Computed values

Within r²SCAN+U, Cs5Tl3Ni8Cr12O48 (space group R3) (temperature: 300) (remark: without scattering by spins) is found to have a lattice thermal conductivity in its best direction at 300 K by the Boltzmann equation in r2SCAN+U of 0.80 W/(m K), a mean lattice thermal conductivity with one isotope of each element at 300 K by the Boltzmann equation in r2SCAN+U of 0.78 W/(m K), a lattice thermal conductivity along a at 300 K by the Boltzmann equation in r2SCAN+U of 0.80 W/(m K), a lattice thermal conductivity along b at 300 K by the Boltzmann equation in r2SCAN+U of 0.80 W/(m K) and a lattice thermal conductivity along c at 300 K by the Boltzmann equation in r2SCAN+U of 0.76 W/(m K). monoclinic TlCuO (space group No. 15) (temperature: 300) was studied in r²SCAN+U, where its lattice thermal conductivity in its best direction at 300 K by the Boltzmann equation in r2SCAN+U equals 0.35 W/(m K), its mean lattice thermal conductivity with one isotope of each element at 300 K by the Boltzmann equation in r2SCAN+U equals 0.33 W/(m K), its share of the heat-carrying phonons' scattering that is by four-phonon collisions at 300 K by the Boltzmann equation in r2SCAN+U equals 26.8 %, its free path beyond which half of the heat is carried at 300 K by the Boltzmann equation in r2SCAN+U equals 1.8 nm, its lattice thermal conductivity along a at 300 K by the Boltzmann equation in r2SCAN+U equals 0.35 W/(m K) and its lattice thermal conductivity along b at 300 K by the Boltzmann equation in r2SCAN+U equals 0.33 W/(m K).